First-principles data

Calculations on Sr₂AgAuO₄ (space group C2/m) with r²SCAN shifted to the HSE06 gap yield a n (λ = 589 nm, E at 24° to c) of 2.08, a refractive index n at 26° from [100] (λ = 589 nm) of 2.51 and a refractive index along the b axis at 589 nm of 2.81.

With r2SCAN, we obtain for Ca2YAg3 (space group Cmmm) an average Bader volume of Ca of 15.0 Å^3, an average Bader volume of Y of 17.4 Å^3 and an average Bader volume of Ag of 33.2 Å^3.